MoW3Se6Te2, 2D sheet
functional: Stillinger-Weber (force field)
energy of mixing from W2Se3Te and Mo2Se3Te as such sheets: -12.21 meV/atom